First-principles data

fluorinated monoclinic HfO2(001) with 7.6 × 10¹⁴ bridging F atoms/cm², surface Hf atom (bonded to 4 O and 2 F, and to O of the adsorbate; 1.0 Å below the adsorbate-free surface's top heavy atom) beside intact adsorbed H2O, at a coverage of 0.95/nm² by HSE06 ΔSCF on r2SCAN+rVV10 geometries (remark: its lab check passed, but had no case like this; one of several forms of this termination; the surface is metastable, as it has a lower form; less sure for a transition metal in a compound) => core-level Hf 4f7/2 binding-energy shift (relative to the substrate's own line) 0.20 eV
hydroxylated hexagonal La2O3(0001) with a surface OH concentration of 10.0 × 10¹⁴ cm⁻², Hf atom (in C4H13HfN2O; bonded to O and 2 N, and to 3 O of the surface) of the adsorbed product of the step O-Hf(NMe2)3* + H2O → O-Hf(NMe2)2(OH)* + HNMe2 (earlier: Hf(NMe2)4 binds at O-H and loses NMe2 as HNMe2), at a coverage of 0.83/nm² by r2SCAN ΔSCF on r2SCAN+rVV10 geometries (remark: not checked against measurements; one of several forms of this termination; the surface is metastable, as it has a lower form; the product may have lower forms; a little less sure, as it converged slowly; less sure for a transition metal in a compound) => core-level Hf 4f7/2 binding-energy shift (relative to Hf bonded to 4 N in gaseous Hf(NMe2)4) -1.32 eV, final-state (screening) part of the Hf 4f7/2 shift (relative to Hf bonded to 4 N in gaseous Hf(NMe2)4) -0.69 eV
bare Ru(0001), Hf atom (bonded to H and 8 C, and to 4 Ru of the surface) of intact adsorbed HfCp2Me2, coverage 0.99 per nm² by PBEsol ΔSCF on r2SCAN+rVV10 geometries (remark: not checked against measurements; partly dissociated, with a bond stretched by over 18%; less sure for a transition metal in a compound) => core-level Hf 4f7/2 binding-energy shift (relative to Hf bonded to 12 C in gaseous HfCp2Me2, after adding the adsorbate-free surface's work function) -0.41 eV
dimerized Ge(100) (2×1) fully covered by OH/H pairs, one per dimer, with the OH groups in line along one side of the row, Hf atom (in C8H25HfN4; bonded to 4 N, and to 2 O of the surface) of reacted Hf(NMe2)4 (turned into C8H26HfN4O (with H2O from the slab, on Ge and O)), at a coverage of 0.78/nm² by HSE06 ΔSCF on r2SCAN+rVV10 geometries (remark: not checked against measurements; other products may be lower; less sure for a transition metal in a compound) => core-level Hf 4f7/2 binding-energy shift (relative to Hf bonded to 4 N in gaseous Hf(NMe2)4) -0.23 eV
hydroxylated β-Ga2O3(010), with 5.8 terminal OH and 5.8 bridging OH per nm², Hf atom (in C11H25HfN3; bonded to 3 N and 5 C, and to O of the surface) of reacted HfCp(NMe2)3 (turned into C11H25HfN3 (with H2 from the slab, on O)), coverage 0.73 per nm² by r2SCAN ΔSCF on r2SCAN+rVV10 geometries (remark: not checked against measurements; other products may be lower; less sure for a transition metal in a compound) => core-level Hf 4f7/2 binding-energy shift (relative to Hf bonded to 3 N and 5 C in gaseous HfCp(NMe2)3) 0.73 eV, initial-state part of the Hf 4f7/2 shift (relative to Hf bonded to 3 N and 5 C in gaseous HfCp(NMe2)3) 1.48 eV, final-state (screening) part of the Hf 4f7/2 shift (relative to Hf bonded to 3 N and 5 C in gaseous HfCp(NMe2)3) -0.75 eV
adsorbate-free Cu (100) facet, Hf atom (bonded to 3 N and 5 C) of intact adsorbed HfCp(NMe2)3, at a coverage of 0.99/nm² by PBEsol ΔSCF on r2SCAN+rVV10 geometries (remark: not checked against measurements; less sure for a transition metal in a compound) => core-level Hf 4f7/2 binding-energy shift (relative to Hf bonded to 3 N and 5 C in gaseous HfCp(NMe2)3, after adding the adsorbate-free surface's work function) 0.58 eV
AlN(10-10) with 1 ML of OH on Al and 1 ML of H on N (1 ML = one per top-layer atom of that element), Hf atom (bonded to 4 N, and to O of the surface) of intact adsorbed Hf(NMe2)4, at a coverage of 1.08/nm² by PBEsol ΔSCF on r2SCAN+rVV10 geometries (remark: not checked against measurements; the surface is metastable, as it has a lower form; at best metastable, as a reacted form is lower; less sure for a transition metal in a compound) => core-level Hf 4f7/2 binding-energy shift (relative to Hf bonded to 4 N in gaseous Hf(NMe2)4) -0.81 eV
α-cristobalite SiO2(101) with 4.9 Q³ silanols/nm², Hf atom (in C8H19HfN2O2; bonded to 2 N and 2 O, and to 2 O of the surface) of the adsorbed product of the step O-Hf(NEtMe)3* + AcOH → O-Hf(NEtMe)2(OAc)* + HNEtMe (earlier: Hf(NEtMe)4 binds at O-H and loses NEtMe as HNEtMe), at a coverage of 0.61/nm² by r2SCAN ΔSCF on r2SCAN+rVV10 geometries (remark: not checked against measurements; the product may have lower forms; less sure for a transition metal in a compound) => core-level Hf 4f7/2 binding-energy shift (relative to Hf bonded to 4 N in gaseous Hf(NEtMe)4) 0.99 eV, initial-state part of the Hf 4f7/2 shift (relative to Hf bonded to 4 N in gaseous Hf(NEtMe)4) 1.30 eV, final-state (screening) part of the Hf 4f7/2 shift (relative to Hf bonded to 4 N in gaseous Hf(NEtMe)4) -0.31 eV
hydroxylated m-ZrO2(001) slab with 7.5 bridge-bonded OH per nm² of surface, Hf atom (in C4H13HfN2O; bonded to 2 N and O, and to 3 O of the surface) of the adsorbed product of the step O-Hf(NMe2)3* + H2O → O-Hf(NMe2)2(OH)* + HNMe2 (earlier: Hf(NMe2)4 binds at O-H and loses NMe2 as HNMe2), at a coverage of 0.93/nm² by r2SCAN ΔSCF on r2SCAN+rVV10 geometries (remark: not checked against measurements; the product may have lower forms; less sure for a transition metal in a compound) => core-level Hf 4f7/2 binding-energy shift (relative to Hf bonded to 4 N in gaseous Hf(NMe2)4) 0.47 eV, initial-state part of the Hf 4f7/2 shift (relative to Hf bonded to 4 N in gaseous Hf(NMe2)4) 1.29 eV, final-state (screening) part of the Hf 4f7/2 shift (relative to Hf bonded to 4 N in gaseous Hf(NMe2)4) -0.82 eV
bare bixbyite In2O3(111), Hf atom (bonded to 4 N, and to O of the surface) of intact adsorbed Hf(NEtMe)4, coverage 0.56 per nm² by HSE06 ΔSCF on r2SCAN+rVV10 geometries (remark: not checked against measurements; less sure for a transition metal in a compound) => core-level Hf 4f7/2 binding-energy shift (relative to Hf bonded to 4 N in gaseous Hf(NEtMe)4) 0.75 eV
GaN(10-10) (clean surface), Hf atom (bonded to 4 Cl, and to 2 N of the surface) of intact adsorbed HfCl4, at a coverage of 1.01/nm² by PBEsol ΔSCF on r2SCAN+rVV10 geometries (remark: not checked against measurements; less sure, as electrons probably drifted into a level that the hole pulls down; less sure for a transition metal in a compound) => core-level Hf 4f7/2 binding-energy shift (relative to Hf bonded to 4 Cl in gaseous HfCl4) -1.99 eV
Si(100)-(2×1), with one F on each dimer atom, Hf atom (in C9H17HfN2; bonded to 2 N and 5 C, and to F of the surface) of reacted HfCp(NMe2)3 (split into C9H17FHfN2 (with F from the slab, with no bond to the surface) and C2H6N (on Si)), coverage 0.85 per nm² by HSE06 ΔSCF on r2SCAN+rVV10 geometries (remark: not checked against measurements; other products may be lower; less sure for a transition metal in a compound) => core-level Hf 4f7/2 binding-energy shift (relative to Hf bonded to 3 N and 5 C in gaseous HfCp(NMe2)3) 1.06 eV
amorphous Al2O3 surface with OH at an areal density of 7.2 nm⁻², Hf atom (bonded to 4 O, and to 3 O of the surface) of intact adsorbed Hf(OEt)4, at a coverage of 0.45/nm² by HSE06 ΔSCF on r2SCAN+rVV10 geometries (remark: not checked against measurements; one small patch, and a learned potential made the glass; the surface is metastable, as it has a lower form; a bond of the surface opens; less sure for a transition metal in a compound) => core-level Hf 4f7/2 binding-energy shift (relative to Hf bonded to 4 O in gaseous Hf(OEt)4) -0.35 eV